According to DFT (PBEsol), Sb on the Ti site in A15 Ti3Ir (1 out of 24) has a DOS near EF (about ±0.4 eV) of 1.233 states/eV per atom.

According to r2SCAN meta-GGA, a neutral Ir-on-Pd antisite (next to 12 Pd) in IrPd7 in Fm-3m (32-atom cell, Ir-rich) has a defect formation energy of 0.70 eV.